First-principles data

According to r2SCAN, a (102)-oriented surface of RbCu4Se3 in P4/mmm has a r2SCAN E_ads(N2, molecular) of -0.10 eV. At the r2SCAN+rVV10 level, LaAsTe in Pnma shows a bulk modulus B of 64 GPa. At the RPBE level, a (110)-oriented surface of B2 GdZn shows a DFT-RPBE OH adsorption energy of -1.86 eV, a DFT-RPBE adsorption energy E_ads of Cl of -2.41 eV and an E_ads(Cl) − E_ads(OH) (RPBE) of -0.543 eV. According to r2SCAN+rVV10, Mn6AlGe in C2/m has an average volume per atom of 12.9 Å^3/atom.